DFT results

crystal, symmetry, system, theory, remark, result
LaY7O12, C2/c, zirconium dopant on a lanthanum site, r2SCAN with HSE06 band edges, further charges may be stable, unpaired electrons (charge +1) 0.00; unpaired electrons (charge 0) 1
HfZrO4, P-1, interstitial oxygen, r2SCAN with HSE06 band edges, -, unpaired electrons (charge +2) 0.00; unpaired electrons (charge +1) 1; unpaired electrons (charge 0) 0.00; unpaired electrons (charge -2) 0.00
Sr3GaN3 (0001), P63/m, "top layer Sr3GaN3, then Sr3GaN3", r2SCAN, -, tensile surface stress averaged over directions 1.4 N/m
Ag2BiSbS4, Imma, "vacancy on the bismuth sublattice, optimal growth conditions for forming the defect", r2SCAN with HSE06 band edges, "By its imaginary polar vibration the perfect crystal would distort at 0 K, and these numbers are for the undistorted form", formation energy with Fermi level at valence band top (charge +1) 0.97 eV; formation energy with Fermi level at valence band top (charge 0) 0.41 eV; formation energy with Fermi level at valence band top (charge -1) 0.41 eV; formation energy with Fermi level at valence band top (charge -2) 0.42 eV; formation energy with Fermi level at valence band top (charge -3) 0.42 eV
AgZn2InTe4, I-42m, vacancy on the silver sublattice, HSE06, -, transition level above valence band (0/-1) 0.05 eV; transition level below conduction band (0/-1) 1.48 eV
3C-SiC, -, "Au(i) migration, q = +1", HSE06, -, migration barrier (in all three dimensions) 1.85 eV
simmonsite Na2LiAlF6 (001), -, "top layer F, then 2 Na, from the bulk band edges", HSE06, -, ionization potential 9.12 eV
Zn2Sn2As3P, C2, "vacancy on the tin sublattice, optimal growth conditions for forming the defect", r2SCAN+rVV10 with HSE06 band edges, -, formation energy with Fermi level in mid gap 1.84 eV
YNi2Al3 (10-10), P6/mmm, "top layer 2 Al, then Ni and, on the other side, top layer Ni, then Y", r2SCAN, -, mean surface energy 1.75 J/m²; mean tensile surface stress averaged over directions 1.1 N/m
Sr3In2O6 (001), I4/mmm, "top layer O, then Sr, from the bulk band edges", HSE06, -, ionization potential 5.18 eV
calcium ferrite-type MgAl2O4, Pnma, "magnesium-on-aluminum antisite, Wyckoff site 4c, atomic coordinates 0.06, 0.25, 0.38", HSE06, further charges may be stable, transition level above valence band (0/-1) 0.79 eV; transition level below conduction band (0/-1) 6.35 eV
diamond cubic Si, Fd-3m, Au on Si's site next to B on Si's site, HSE06, at or just beyond a band edge in HSE06, transition level above valence band (+2/+1) -0.07 eV; transition level below conduction band (+2/+1) 1.21 eV
InS (010), Pnnm, "top layer S, then In, from the bulk band edges", HSE06, -, ionization potential 7.10 eV
Sr3WO6, R-3, "vanadium dopant on a tungsten site, Wyckoff site 3a, x = 0, y = 0, z = 0", r2SCAN with HSE06 band edges, further charges may be stable, emission width at 300 K (electron capture at charge 0) 0.71 eV
In0.5Gd1.5O3, Ia-3, random alloy, r2SCAN, -, mean sizes of spin moments in atomic spheres (Gd) 6.84 μB
Ba3Mn2O8, R-3m, "neutral vacancy on the barium sublattice, Wyckoff position 6c at (0, 0, 0.21), Ba-rich limit", r2SCAN+U, -, formation energy 7.95 eV